Calculated properties

[optB88-vdW on rev-vdW-DF2 geometries] clean Ag(111), ordered monolayer of the thiol C6HF5S (R-SH → RS* + ½ H2, R = pentafluorophenyl), 2.78 molecules/nm², 1 per cell (remark: not checked against measurements; without the metal adatoms that real thiolates bind): reaction energy per molecule (from the uncoated surface and the gas, negative if favourable) = -1.21 eV
[optB88-vdW on rev-vdW-DF2 geometries] Al₂O₃(0001) (α phase, clean surface), ordered monolayer of the carboxylic acid C8H8O2 (R-COOH → RCOO* + H*, R = benzyl, H* on a surface anion), 5.11 molecules/nm², 2 per cell (remark: not checked against measurements; includes a rearrangement of the surface): reaction energy per molecule (from the uncoated surface and the gas, negative if favourable) = -2.92 eV
[r2SCAN+rVV10 on rev-vdW-DF2 geometries] clean Al(111), ordered monolayer of the phosphonic acid C12H11O3P (R-PO(OH)2 → RPO3H* + ½ H2, R = biphenyl-4-yl), 3.63 molecules/nm², 1 per cell (remark: not checked against measurements; a thicker slab binds a little more weakly): reaction energy per molecule (from the uncoated surface and the gas, negative if favourable) = -3.16 eV
[rev-vdW-DF2] clean Ta(110), ordered monolayer of the phosphonic acid C11H25O4P (R-PO(OH)2 → RPO3H* + ½ H2, R = 11-hydroxyundecyl), 5.21 molecules/nm², 2 per cell (remark: not checked against measurements): reaction energy per molecule (from the uncoated surface and the gas, negative if favourable) = -3.82 eV, reaction energy per area (from the uncoated surface and the gas, negative if favourable) = -19.9 eV/nm², work function of the uncoated surface = 5.02 eV